Calculated properties

Crystal  Space group  System  Method  net unpaired spin inside the atomic Voronoi polyhedron [electrons]
monoclinic HfO2  No. 14  Ir_Hf center, charge 0, spin 1/2, about C1 symmetry, nucleus: Hf with 7 O at 2.04 to 2.22 Å, 3.18 Å from the atom with the most spin  r2SCAN on HSE06 geometries  0.002
4H-SiC  -  pair made of a vanadium-on-silicon substitution and hydrogen in an interstitial position, 4H polytype, charge 0, spin 1, on the quasi-cubic site of Si, about Cs symmetry, nucleus: Si with 4 C at 1.85 to 1.93 Å, 2.76 Å from the atom with the most spin  PBEsol on HSE06 geometries  0.024